DFT results

With DFT-r2SCAN, we obtain for monoclinic Ga2S3 (Cc) (+2.4% biaxial strain in the (001) plane, other dimensions held) a longest Ga bond length in the first coordination shell of 2.355 Å. With DFT-r2SCAN, we obtain for GaAl2N3 (Immm) (biaxial ε∥ = +1.5%, (010) plane) a longest Ga bond length in the first coordination shell of 2.120 Å and an out-of-plane strain ε⊥ for the (010) orientation of -1.241 %.